Calculated properties

Cu2BeHfTe4 in P-42m; DFT (r2SCAN); crystallographic density Dx: 6.42 g/cm^3; energy above the lowest-energy combination of other phases: 65 meV per atom; cohesion energy: 3.85 eV/atom
CaNiSb in F-43m; r2SCAN+rVV10; crystallographic density Dx: 5.68 g/cm^3; energy above the lowest-energy combination of other phases: 169 meV per atom; cohesion energy: 3.89 eV/atom; Fermi-level density of states: 0.96 per eV per atom
Na2CaHg in Pmmn; r2SCAN+rVV10; crystallographic density Dx: 4.07 g/cm^3; energy above the lowest-energy combination of other phases: 111 meV per atom; cohesion energy: 1.50 eV/atom; Fermi-level density of states: 0.50 per eV per atom
ScZr2N3 in I4/mmm; DFT (r2SCAN); crystallographic density Dx: 6.31 g/cm^3; cohesion energy: 7.01 eV/atom; Fermi-level density of states: 0.24 per eV per atom
SrLa3SbSe3 in Pm-3m; r2SCAN+rVV10; crystallographic density Dx: 5.88 g/cm^3; energy above the lowest-energy combination of other phases: 23 meV per atom; cohesion energy: 5.28 eV/atom; Fermi-level density of states: 0.39 per eV per atom
antiperovskite Li3HSe; r2SCAN+rVV10; crystallographic density Dx: 2.78 g/cm^3; energy above the lowest-energy combination of other phases: 27 meV per atom; cohesion energy: 3.00 eV/atom
LaAcCl4F2 in P-6m2; r2SCAN+rVV10; crystallographic density Dx: 4.57 g/cm^3; energy above the lowest-energy combination of other phases: 54 meV per atom; cohesion energy: 5.31 eV/atom
HgAlO2 in P63/mmc; DFT (r2SCAN); crystallographic density Dx: 8.91 g/cm^3; cohesion energy: 4.45 eV/atom; Fermi-level density of states: 0.377 per eV per atom
La2CCl in R-3m; DFT (r2SCAN); crystallographic density Dx: 5.70 g/cm^3; cohesion energy: 5.46 eV/atom; Fermi-level density of states: 0.413 per eV per atom
NaAu2 in Fd-3m; DFT (r2SCAN); crystallographic density Dx: 11.46 g/cm^3; energy above the lowest-energy combination of other phases: -60 meV per atom; cohesion energy: 3.03 eV/atom; Fermi-level density of states: 0.25 per eV per atom
GaZrS3 in R3m; r2SCAN+rVV10; crystallographic density Dx: 3.83 g/cm^3; energy above the lowest-energy combination of other phases: 3 meV per atom; cohesion energy: 5.03 eV/atom
SrHg2 in P6/mmm; DFT (r2SCAN); crystallographic density Dx: 9.45 g/cm^3; energy above the lowest-energy combination of other phases: -55 meV per atom; cohesion energy: 1.47 eV/atom; Fermi-level density of states: 0.54 per eV per atom
NbRuAs in P-62m; DFT (r2SCAN); crystallographic density Dx: 9.68 g/cm^3; cohesion energy: 5.69 eV/atom; Fermi-level density of states: 0.745 per eV per atom
PdInGaTe4 in I-4; r2SCAN+rVV10; crystallographic density Dx: 6.20 g/cm^3; energy above the lowest-energy combination of other phases: 49 meV per atom; cohesion energy: 3.24 eV/atom
rock-salt InSe in Fm-3m; DFT (r2SCAN); crystallographic density Dx: 6.39 g/cm^3; cohesion energy: 3.01 eV/atom; Fermi-level density of states: 0.511 per eV per atom [experiment: InSe (phase not stated): density 5.55 g/cm³]
CsCl-type RuGa; DFT (r2SCAN); crystallographic density Dx: 10.52 g/cm^3; energy above the lowest-energy combination of other phases: 5 meV per atom; cohesion energy: 4.89 eV/atom; Fermi-level density of states: 0.88 per eV per atom